Computed values

Q: What does r²SCAN give for KBa2As (P-3m1, no. 164) (remark: the magnetic order is undecided)?
A: The site magnetic moment (max.) is 0.04 μB, the volume magnetization μ0M is 0.04 T and the magnitude of the spin polarization at the Fermi level is 42 %.